Computed values

HSE06-D3(BJ)//r2SCAN+rVV10 predicts that the etch step CH3Cl(g) → CH3 (on 1 O) + Cl (on 2 Zn) (CH3Cl breaking its C-Cl bond) on a-InGaZnO4 surface, no adsorbates (periodic surface cell, 1.16 nm² in area) (remark: not checked against measurements; one patch of a glass that a learned potential made) has an activation barrier (from the adsorbed state) of 0.69 eV, a transition-state energy (relative to the separated reactants) of -0.29 eV and a reverse barrier of 2.09 eV.
r2SCAN + harmonic transition-state theory gives O vacancy in the vicinity of the a-In2O3/a-HfO2 interface (5.4 Å into the amorphous HfO2 from interface 1, total charge +2, reaction: H in the O vacancy + H on a nearby anion → the vacancy + H2) (remark: one path at one site in one model; may include a change elsewhere in the stack; only H's modes are counted, with one too many at the saddle; no tunnelling; not checked against measurements) a kinetic isotope effect on the forward rate, hydrogen over deuterium (at 125 °C) of 1.3, a kinetic isotope effect on the forward rate, hydrogen over deuterium (at 400 °C) of 1.1, a kinetic isotope effect on the reverse rate, hydrogen over deuterium (at 125 °C) of 0.9 and a kinetic isotope effect on the reverse rate, hydrogen over deuterium (at 400 °C) of 1.1.
ωB97M-V//PBE0-D3(BJ) predicts that the gas-phase reaction Zn(NMe2)(OiPr) → Zn(OiPr) + NMe2 (remark: not checked against measurements) has a bond dissociation enthalpy at 298 K of 280.6 kJ/mol, a Gibbs energy of reaction at 298 K and 1 bar of 230 kJ/mol, a Gibbs energy of reaction at 500 K and 1 bar of 193 kJ/mol and a Gibbs energy of reaction at 700 K and 1 bar of 157 kJ/mol.
r2SCAN+rVV10//rev-vdW-DF2 predicts that HCHO on Al-terminated Al3Ti(110) (remark: the same calculation in rev-vdW-DF2 missed its lab check on binding energies) has a harmonic free energy of adsorption at 10 Pa (200 °C) of -0.38 eV, a harmonic free energy of adsorption at 10 Pa (300 °C) of -0.12 eV and a harmonic free energy of adsorption at 10 Pa (400 °C) of 0.14 eV.